Computed values

1. CuGaOS (P2₁/c, No. 14), N interstitial defect (Nᵢ): the study of a defect (r2SCAN, against HSE06's band edges) E_form (mid-gap Fermi level, growth conditions favoring the defect) 3.86 eV, midgap interstitial formation energy E_form relative to the elemental phase 2.83 eV
2. HoSeBr (Pmmn), interstitial Cu: the study of a defect (r2SCAN+rVV10, against HSE06's band edges) E_form (mid-gap Fermi level, growth conditions favoring the defect) 0.84 eV, midgap interstitial formation energy E_form relative to the elemental phase 0.84 eV
3. ordered Ge₀.₇₅Si₀.₂₅O₂ (P3₂21, No. 154), Na interstitial defect (Naᵢ): the study of a defect (r2SCAN, against HSE06's band edges, with one trapped carrier's self-interaction removed) E_form (mid-gap Fermi level, growth conditions favoring the defect) -0.34 eV, midgap interstitial formation energy E_form relative to the elemental phase -2.33 eV
4. MoS2 (P63/mmc), P on S's site: the study of a defect (r2SCAN+rVV10, against HSE06's band edges) E_form (mid-gap Fermi level, growth conditions favoring the defect) 0.65 eV
5. AgAl5S8 (F-43m), P on S's site: the study of a defect (r2SCAN, against HSE06's band edges) E_form (mid-gap Fermi level, growth conditions favoring the defect) 0.77 eV
6. TlI-type SnS, H interstitial defect (Hᵢ): the study of a defect (r2SCAN+rVV10, against HSE06's band edges) E_form (mid-gap Fermi level, growth conditions favoring the defect) 1.49 eV
7. SiN2 (Pa-3), O on N's site: the study of a defect (r2SCAN, against HSE06's band edges) E_form (mid-gap Fermi level, growth conditions favoring the defect) 1.46 eV
8. Si(CN₂)₂ (Pn3̄m, No. 224), Ca interstitial defect (Caᵢ): the study of a defect (r2SCAN, against HSE06's band edges) E_form (mid-gap Fermi level, growth conditions favoring the defect) 3.94 eV, midgap interstitial formation energy E_form relative to the elemental phase -0.16 eV